First-principles data

compound; symmetry; method; result
CaAuScTe3; P21/m; r2SCAN+rVV10; "m_h* (∥ b) 0.096 m_e; hole effective mass perpendicular to the bc plane 0.81 m_e; effective hole mass along the crystallographic c axis 1.6 m_e"
ZnYCsBr6; #149; r2SCAN+rVV10; ab-plane hole mass 3.1 m_e
AlNaRb2Sb2; #72; r2SCAN+rVV10; "effective hole mass along the crystallographic c axis 0.88 m_e; m*_h,a 1.9 m_e; m_h* (∥ b) 15 m_e"
Mg14CuCaO16; #123; DFT (r2SCAN); "ab-plane hole mass 33 m_e; effective hole mass along the crystallographic c axis 2.6 m_e"
CH5NaO6P2; P21/c; r2SCAN+rVV10; "m_h* (∥ b) 2.5 m_e; m_h* (8° from a*) 28 m_e"
ScAuS2; #160; DFT (r2SCAN); "ab-plane hole mass 0.60 m_e; effective hole mass along the crystallographic c axis 0.61 m_e"
Ho2NdLi3Te6; #12; r2SCAN+rVV10; "out-of-plane hole effective mass (⊥ ab) 0.26 m_e; m_h* (∥ b) 1.3 m_e; m*_h,a 1.3 m_e"
ThK2GeTe4; #10; r2SCAN+rVV10; "m_h* (∥ b) 0.82 m_e; hole eff. mass (2° from a) 0.98 m_e; hole effective mass m_h* at 2° from the (001) normal 11 m_e"